DFT results

With HSE, we obtain for 4H-stannic sulfide (-0.8% biaxial strain in the (0001) plane) a computed direct gap E<sub>g</sub>,dir of 2.280 eV. As measured, unstrained SnS2 (CdI2 type (C6), P-3m1) has a smallest direct gap of 2.88 eV (direct transition, optical absorption). With GGA-PBEsol, we obtain for zirconium(III) nitride (ZrN) (space group P6<sub>3</sub>/mmc) (-1.5% biaxial strain in the (11-20) plane, other dimensions held) (remark: without LO-TO splitting) an ω<sub>max</sub>(Γ) of 677 cm^-1. Calculations on HfV3O8 (space group C2/m) with GGA-PBEsol yield a density of electronic states g(E) within roughly 0.4 eV on either side of the Fermi level of 0.526 states/eV per atom, a spin polarization near E<sub>F</sub> of 89.54 % and a largest local magnetic moment (spin contribution) of 1.031 μB. With r2SCAN+D3(BJ), we obtain for CuPt-ordered AlGaAs<sub>2</sub> (space group R3m) a computed direct gap E<sub>g</sub>,dir of 1.411 eV. With DFT-LDA, we obtain for Ge<sub>2</sub>ZrSnO<sub>6</sub> (space group P4/mmm) an electron effective mass m* of 0.29 m₀. With r²SCAN, we obtain for wurtzite nickelous oxide (on the lattice of ZnO) a net spin moment of 1.00 μB/atom. With DFT-LDA, we obtain for Al<sub>3</sub>Ga<sub>3</sub>In<sub>2</sub>N<sub>8</sub> (space group Pm) (Pm order with 60% unlike pairs) (remark: doubtful: it includes the strain energy of another functional's geometry) a ΔE<sub>f</sub> of -0.88 eV per atom. Calculations on L12 AgPt<sub>3</sub> (space group Pm-3m) with GGA-PBEsol yield a K<sub>0</sub> of 242 GPa. With LDA (VWN)+SOC, we obtain for tungsten(IV) sulfide (WS<sub>2</sub>) (space group P6<sub>3</sub>/mmc) (+4.5% biaxial strain in the (0001) plane) a computed E<sub>gap</sub> of 0.33 eV. Experiment gives unstrained WS2 (2H, P63/mmc) a band gap of 1.4 eV (bulk, indirect). Calculations on Bi<sub>2</sub>TlRbO<sub>4</sub> (space group C2) with SevenNet-0+D3(BJ) (machine-learned potential) yield a G<sub>VRH</sub> of 10.76 GPa, a modulus of elasticity (Hill average) of 28.21 GPa, a polycrystalline Poisson's ratio ν (Hill average) of 0.310, a longitudinal sound speed in the polycrystalline material of 2.258 km/s, a transverse elastic wave velocity in the polycrystal of 1.184 km/s and a Debye temperature from elastic constants of 143.2 K. With GGA-PBE, we obtain for SnGe<sub>3</sub> (space group P6<sub>3</sub>mc) (remark: doubtful) a density of electronic states g(E) within roughly 0.2 eV on either side of the Fermi level of 0.062 states/eV per atom. With GGA-PBEsol, we obtain for Pb2NbZrO6 (space group P4/mmm) an average volume per atom of 13.7 A^3/atom.